## F-43m ZnS(100)/P42/nmc ZrO2(100)
r²SCAN+rVV10 with HSE06 band edges results
Ev(ZnS) - Ev(ZrO2): 2.15 eV
Ec(ZnS) - Ec(ZrO2): -0.14 eV

## ZrNi2Ga/Ge(110) stack
r²SCAN results
areal energy density of the interface: 0.28 J/m^2

## F-43m AlP(110)/F-43m SiGe(110)
HSE06 results
remark: not checked against measurements
Ev(AlP) - Ev(SiGe): -1.54 eV
Ec(AlP) - Ec(SiGe): -0.31 eV

## R-3m Y2C(0001)/Pn-3m Cu2O(111) interface
r²SCAN+rVV10 results
remark: this method failed a lab check: work of separation
W_sep: 4.60 J/m^2

## crystalline Ni3Ta deposited on a-ZrO2
r²SCAN results
remark: a learned potential made the glass
separated-electrode WF: 4.414 eV
work of separation with slabs frozen at the interface geometry: 2.969 J/m^2

## amorphous SiO2/largely crystalline HfO2 with an oxide layer of 50% Mg and 50% V, at 3.6×10¹⁴ cations/cm²
r²SCAN results
remark: a learned potential made the glass; this method failed its lab check
threshold voltage shift ΔVth: -0.188 V
increase in total thickness (Δd): 1.318 Å
relative energy per cation (crystalline oxide = 0): 0.086 eV

## Ru(0001)/Y2Si2O7(110)
r²SCAN+rVV10 results
separation between the metal and substrate slabs: 2.19 Å

## Y/AlAs(110) stack
r²SCAN with HSE06 band edges results
remark: this method failed a lab check: a barrier's change between two contacts on one III–V crystal; this method failed a lab check: a barrier's change between two nitrides or other such compounds on Si or Ge
barrier height ΦBn: 0.46 eV
barrier height ΦBp: 1.54 eV

## Pnma Sb2Se3(100)/Pnma Na2S5(110)
r²SCAN+rVV10 with HSE06 band edges results
Ev(Sb2Se3) - Ev(Na2S5): -0.03 eV
Ec(Sb2Se3) - Ec(Na2S5): -1.47 eV

## Nb3Pb on Cd2SeTe(001)
r²SCAN with HSE06 band edges results
remark: this method failed its lab check
barrier height ΦBn: -0.01 eV
barrier height ΦBp: 1.11 eV

## Fd-3m HfMo2(100)/Fm-3m YSe(100) interface
r²SCAN+rVV10 results
W_sep: 2.11 J/m^2
shortest interatomic distance across the interface: 2.54 Å
Φ(HfMo2) − Φ(YSe): 1.00 eV

## P6422 TaSi2(10-11)/I4/mmm Ca4As2O(101) interface
r²SCAN+rVV10 results
remark: this method failed a lab check: work of separation
W_sep: 1.82 J/m^2